Calculated properties

CuSn2 in Fm-3m, no. 225 | r²SCAN+SOC (remark: doubtful) | D(E) averaged from about 0.2 eV below to about 0.2 eV above EF: 0.470 states/eV per atom | mean Fermi velocity ⟨vF⟩: 10.81 10⁵ m/s
Mn2Zr2CGe2 in I4/mmm, no. 139, (100) surface, film thickness 7.6 Å | HSE03 | calculated band gap: 0.00 eV
CoNi2Sb in P4/mmm, no. 123 | r²SCAN+rVV10 | D(E) averaged from about 0.4 eV below to about 0.4 eV above EF: 0.820 states/eV per atom
Y2Ir3CoGa4 in P-4m2, no. 115, neutral missing iridium atom (4-fold site), 30-atom supercell, elemental reference states | r²SCAN+SOC | formation enthalpy: 1.34 eV
Ti5Co2 in C2/c, no. 15, neutral cobalt on the titanium site (13-fold site), 28-atom supercell | DFT (r2SCAN) | mean radial displacement of the defect's first coordination shell (positive outward): -0.070 Å | max. displacement of host atoms: 0.704 Å
Ta4Ru in I4/m, (100) surface, 3.6 Å film | HSE12s | work function Φ: 4.04 eV
Zr3Nb3Au2 in R32, no. 155 | DFT (PBEsol) | calculated band gap: 0.00 eV
RbK2LaBr6 in R3, no. 146, yttrium atom occupying a lanthanum lattice site, sublattice concentration 1/4 | hybrid DFT (HSE06) (remark: doubtful: it includes the strain energy of another functional's geometry) | energy of substitution: 0.35 eV
In3Ga2AlN6 in R3, no. 146 | DD-r²SCANH | calculated maximum gap around the Fermi energy: 2.026 eV | calculated E_LUMO − E_HOMO: 2.026 eV
HfTi4C5 in C2/m, neutral Ti vacancy (site 1 of 2), 30-atom cell | DFT (PBEsol) | D(E) averaged from about 0.4 eV below to about 0.4 eV above EF: 0.277 states/eV per atom
Cs2TlCl5 in I4mm, no. 107, (100) surface, film thickness 19.3 Å | HISS+SOC | ionization potential (IP): 8.41 eV
Ru4FeAl5 in P4/mmm, no. 123, (110) surface, film thickness 8.4 Å | DFT (PBEsol) | D(E) averaged from about 0.2 eV below to about 0.2 eV above EF: 0.806 states/eV per atom | degree of spin polarisation around EF: -10.25 % | maximum site-projected spin moment: 2.325 Bohr magnetons
Ni2AuIn4 in R-3m, no. 166, (10-11) surface, film thickness 7.2 Å | DFT (r2SCAN) | mean nearest-neighbor separation: 2.604 Å | distance between the top and bottom atomic planes of the slab: 5.729 Å | shortest interatomic distance: 2.570 Å
SrAu2AgAl2 in P-3m1, no. 164, (10-10) surface, film thickness 11.5 Å | DFT (r2SCAN) | mean nearest-neighbor separation: 2.688 Å | distance between the top and bottom atomic planes of the slab: 10.22 Å | shortest interatomic distance: 2.465 Å
Cs2MgCl4 in I4/mmm, no. 139, (100) surface, film thickness 5.1 Å | N12-SX | calculated band gap: 5.49 eV
bridgmanite (MgSiO3) in Pnma | DD-PBE0 | calculated maximum gap around the Fermi energy: 9.521 eV | calculated E_LUMO − E_HOMO: 9.521 eV [lab value: MgSiO3 (enstatite, Pbca): band gap = 8.8 eV (300 K, normal-incidence specular reflectance)]
Sc8PdCu2 in C2/m, no. 12, silver atom occupying a copper lattice site, 25% Ag doping | DFT (r2SCAN) | D(E) averaged from about 0.4 eV below to about 0.4 eV above EF: 0.877 states/eV per atom
LiAuP2 in C2/m, no. 12, antimony atom occupying a phosphorus lattice site, 3.12% Sb doping | hybrid DFT (HSE06) | calculated maximum gap around the Fermi energy: 0.753 eV | calculated E_LUMO − E_HOMO: 0.753 eV
Y3AsTe2 in P-3m1, neutral Te vacancy, 54-atom cell | DFT (PBEsol) | D(E) averaged from about 0.4 eV below to about 0.4 eV above EF: 0.477 states/eV per atom
Ag4CuZn5 in P4/mmm, no. 123, (110) surface, film thickness 8.3 Å | DFT (r2SCAN) (remark: doubtful) | D(E) averaged from about 0.2 eV below to about 0.2 eV above EF: 0.207 states/eV per atom
IrCo6 in P-6m2, no. 187 | DFT (PBEsol) | D(E) averaged from about 0.4 eV below to about 0.4 eV above EF: 1.095 states/eV per atom | degree of spin polarisation around EF: -26.68 % | arithmetic mean of the Voigt and Reuss shear moduli: 125.4 GPa | isotropic Young's modulus in the Voigt–Reuss–Hill (VRH) scheme: 321.9 GPa | C11: 445.1 GPa | C12: 191.8 GPa
Ga6PSb5 in Pm, no. 6, silicon atom occupying a gallium lattice site (site 2 of 6), sublattice concentration 1/12 | DFT (r2SCAN) | D(E) averaged from about 0.4 eV below to about 0.4 eV above EF: 0.081 states/eV per atom
Mo3VS6Se2 in P-6m2, neutral Mo-on-S antisite (site 2 of 3), 36-atom cell | rVV10 (remark: doubtful: the moment doesn't fit the electron count, so bands are partly filled on this k-mesh) | D(E) averaged from about 0.4 eV below to about 0.4 eV above EF: 0.288 states/eV per atom | degree of spin polarisation around EF: 21.63 % | cell spin magnetic moment: 4.771 Bohr magnetons | maximum site-projected spin moment: 1.640 Bohr magnetons
Ba2La2CoTe2O12 in R-3, no. 148 | hybrid DFT (HSE06) | formation energy from the elements: -2.31 eV per atom
Pb3TeO4I2 in Amm2, no. 38 | DFT (PBEsol) | volume: 21.9 Å³ per atom
Sr2AuCu in P21/m, no. 11 | DFT (r2SCAN) | D(E) averaged from about 0.2 eV below to about 0.2 eV above EF: 0.535 states/eV per atom
potassium hexafluoroarsenate(V) (KAsF6) in R-3m, no. 166, (11-20) surface, film thickness 11.2 Å | HISS | ionization potential (IP): 12.23 eV
CoSn in P63/mmc, no. 194, (10-10) surface, film thickness 10.0 Å | DFT (r2SCAN) | work function Φ: 4.29 eV
LaYO4 in Cm, (010) surface, 5.9 Å film | DFT (PBEsol) | EA: 1.34 eV
MgV4S8 in F-43m, no. 216, (001) surface, film thickness 9.7 Å | DFT (PBEsol) | maximum site-projected spin moment: 1.449 Bohr magnetons
MgCd2ZnS4 in I-4, no. 82, neutral zinc on the cadmium site (site 2 of 2), 32-atom supercell, elemental reference states | r²SCAN+D4 (remark: doubtful: it includes the strain energy of another functional's geometry) | formation enthalpy: -0.15 eV
MnSb2S4 in P-1, P substituting for S (site 4 of 4), 1 in 16 | PBEsol+SOC (remark: not the ground state) | cell spin magnetic moment: 18.99 Bohr magnetons | maximum site-projected spin moment: 4.215 Bohr magnetons | magnitude of the largest atomic orbital magnetic moment: 0.006 Bohr magnetons